Calculated properties

Task: estimate the G0W0@ωB97X-D3(BJ)//ωB97X-D3(BJ) result for gaseous BBr3(NCMe) (name: (acetonitrile)tribromoboron) (remark: not checked against measurements).
Answer: binding energy of occupied level 10 (counted from the highest, with levels of like energy grouped) 20.6 eV, binding energy of occupied level 11 (counted from the highest, with levels of like energy grouped) 23.1 eV, binding energy of occupied level 12 (counted from the highest, with levels of like energy grouped) 24.5 eV, binding energy of occupied level 13 (counted from the highest, with levels of like energy grouped) 26.8 eV and binding energy of occupied level 14 (counted from the highest, with levels of like energy grouped) 31.7 eV

Q: What does G0W0@ωB97X-D3(BJ)//ωB97X-D3(BJ) give for gaseous BMe2(SMe) (name: (methanethiolato)dimethylborane) (remark: not checked against measurements)?
A: The binding energy of occupied level 10 (counted from the highest, with levels of like energy grouped) is 20.6 eV, the binding energy of occupied level 11 (counted from the highest, with levels of like energy grouped) is 22.1 eV, the binding energy of occupied level 12 (counted from the highest, with levels of like energy grouped) is 22.9 eV and the binding energy of occupied level 13 (counted from the highest, with levels of like energy grouped) is 24.4 eV.